First-principles data

Q: What does rev-vdW-DF2 give for TiSn2S3Se3 (space group R3) (-1% uniaxial strain along [11-20])?
A: The cell volume per atom is 23.7 A^3/atom.

Q: What does r²SCAN give for ZnSc2GeN4 (space group I-42m, no. 121)?
A: The cell volume per atom is 13.0 A^3/atom.

Task: estimate the LDA result for TaPtTe5 (space group Cmcm, no. 63) (ε_biax = +1.5% in the (010) plane).
Answer: D(E) averaged from about 0.4 eV below to about 0.4 eV above E_F 0.317 states/eV per atom

Task: estimate the r2SCAN+rVV10 result for Hf2SnSSe5 (space group P3m1, no. 156) (ε_biax = -1% in the (0001) plane).
Answer: electron band mass 0.42 m₀

Q: What does HSE06 give for Mn6FeGaO2 (space group Fm-3m, no. 225)?
A: The D(E) averaged from about 0.2 eV below to about 0.2 eV above E_F is 0.344 states/eV per atom, the spin polarization ratio near the Fermi energy is 7.05 % and the largest single-site spin moment (m_max) is 3.965 μ_B.

Task: estimate the HISS result for BaSn5 (space group P6/mmm, no. 191) (remark: doubtful).
Answer: D(E) averaged from about 0.2 eV below to about 0.2 eV above E_F 0.340 states/eV per atom

Task: estimate the PBEsol+SOC result for SmO2 (space group C2/m, no. 12).
Answer: D(E) averaged from about 0.4 eV below to about 0.4 eV above E_F 1.915 states/eV per atom, largest single-site spin moment (m_max) 4.957 μ_B and maximum on-site orbital magnetic moment (absolute value) 2.021 μ_B

Task: estimate the LDA result for Mn6S3SeTe2 (space group Cm, no. 8).
Answer: net magnetic moment μ 2.38 μB/atom

Task: estimate the r2SCANh result for C10H22Cl4Se2Sn (space group C2/c) (at 2 GPa).
Answer: calculated VBM–CBM gap 3.96 eV

Q: What does OFR2 give for VSiC2 (space group P3m1, no. 156) (under uniaxial strain of -0.5% in the [11-20] direction)?
A: The calculated VBM–CBM gap is 0.00 eV.

Task: estimate the MS0 result for MoAu8 (space group I4/mmm, no. 139) (remark: doubtful: it includes the strain energy of another functional's geometry).
Answer: E_f 0.14 eV atom⁻¹

Q: What does OFR2 give for Au2Co2TeO6 (space group C2/m, no. 12)?
A: The largest single-site spin moment (m_max) is 2.589 μ_B.

Q: What does LDA give for ordered Hf0.5Ti0.5NbSi4 (space group P2, no. 3) (remark: doubtful: it includes the strain energy of another functional's geometry)?
A: The E_f is -0.62 eV atom⁻¹.

Q: What does PET-OMat-S (machine-learned potential) give for Nb5W4 (space group P-3m1, no. 164)?
A: The G_H is 51.97 GPa, the E_Hill is 144.4 GPa, the single-crystal elastic constant C11 is 281.7 GPa, the single-crystal elastic constant C12 is 179.5 GPa, the single-crystal elastic constant C13 is 189.6 GPa and the single-crystal elastic constant C33 is 280.8 GPa.

Task: estimate the HSE06 result for Ba6Au3Sb2As (space group C2/m, no. 12) (C2/m-ordered).
Answer: E_f -1.04 eV atom⁻¹

Task: estimate the HSE06 result for Nb3Si5C8 (space group P3m1) (at 9 GPa).
Answer: D(E) averaged from about 0.4 eV below to about 0.4 eV above E_F 0.247 states/eV per atom